* (110) Ni4Pt surface (I4/m), film thickness 4.0 Å: HISS work function φ 4.2 eV
* (110) AgIr2Mg3 surface (P4/mmm), film thickness 11.2 Å: GGA-PBEsol work function φ 4.4 eV
* (110) ZnAg4 surface (C2/m), film thickness 10.2 Å: HSE work function φ 4.0 eV
* InZn2Mg3, (110) film, film thickness ~9 Å, plane indexed on the ordered lattice, Ca replacing the outermost Mg atoms: r²SCAN work function φ 3.1 eV
* (11-20) CuRu3Ta2Ti2 surface (R3m), film thickness 8.7 Å: r²SCAN+D3(BJ)-ATM work function φ 4.5 eV
* (11-20) Cu2NiLa surface (R3m), film thickness 4.1 Å: vdW-DF3-opt1 work function φ 3.7 eV
* AgCu2Zn3 (P4/mmm), (110) surface, 4.0 Å film: HSE work function φ 4.2 eV
* (110) Rh4TiZr3 surface (P4/mmm), film thickness 8.8 Å: r²SCAN work function φ 3.9 eV
* (001) Ni5Co4 surface (I4/mmm), film thickness 3.5 Å: r²SCAN+rVV10 work function φ 4.8 eV
* Mo2C (molybdenum hemicarbide) (R-3m), (11-20) surface, film thickness 10.4 Å: DFT-LDA work function φ 4.1 eV; vs observed: Mo2C (phase not stated): work function = 4.74 eV
* PtRu2Sc3, (101) film, ~12 Å slab cut parallel to the {310} planes of the cubic parent structure: rev-vdW-DF2 work function φ 3.6 eV
* MgLu2Ge2 (P4/mbm), (100) surface, 14.1 Å film: r²SCAN work function φ 3.2 eV
* (010) Au4Pd3 surface (Immm), film thickness 9.8 Å: r²SCAN work function φ 5.1 eV
* WRu2Zn (P4/mmm), (110) surface, 4.3 Å film: HSE work function φ 4.8 eV
* PtB (platinum monoboride), (11-20) film, thickness: approx. 9 Å: r²SCAN work function φ 5.1 eV
* Mg2Zn3Ga4 (Fmmm), (110) surface, 6.6 Å film: r²SCAN (remark: doubtful: the cells may differ in a second way, such as a distortion that only some of them made, so their differences needn't come from the stated change) work function φ 4.2 eV
* Y2PdSe (R-3m), (11-20) surface, 3.9 Å film: TM work function φ 3.5 eV
* (11-20) NiCo3Ir surface (R3m), film thickness 7.7 Å: r²SCAN work function φ 4.4 eV
* (100) Pd2Sc2Ca surface (P4/mbm), film thickness 11.7 Å: HISS work function φ 3.6 eV
* (100) Pt2YSi surface (Pnma), film thickness 3.6 Å: HSE work function φ 4.1 eV
* (110) IrMnHf2 surface (P4/mmm), film thickness 9.0 Å: GGA-PBEsol work function φ 4.3 eV
* (100) Al2Au2Y surface (I4/mmm), film thickness 10.2 Å: DFT-LDA work function φ 4.5 eV
* (101) Mo2WTa3 surface (P4/mmm), film thickness 9.1 Å: GGA-PBEsol work function φ 3.9 eV
* Ba2Pt2Al (R-3m), (10-10) surface, 3.8 Å film: HSE (remark: doubtful: the cells may differ in a second way, such as a distortion that only some of them made, so their differences needn't come from the stated change) work function φ 2.4 eV
* (101) AgZr5 surface (P4/mmm), film thickness 9.2 Å: v2-sregTM work function φ 3.5 eV
* (110) Sn2GaSb surface (I-42d), film thickness 4.5 Å: MS-B86bl work function φ 4.2 eV
* Au6Ca2Sb, (10-10) film, film thickness ~11 Å, plane indexed on the ordered lattice, Cu replacing the outermost Au atoms: r²SCAN work function φ 3.6 eV
* TaMn4Al3 (P4/mmm), (110) surface, 10.6 Å film: SOGGA work function φ 4.7 eV
* (010) Ga2PtY2 surface (C2/m), film thickness 6.4 Å: r²SCAN+D3(BJ) work function φ 3.8 eV
* WMo2Cr (P4mm), (110) surface, 8.7 Å film: r²SCAN+rVV10 work function φ 4.8 eV
* ScPt4Al3 (R-3m), (11-20) surface, 4.3 Å film: HSE12s work function φ 4.4 eV
* LaYNi4Sn2 (P-6m2), (11-20) surface, 6.5 Å film: r²SCAN work function φ 3.8 eV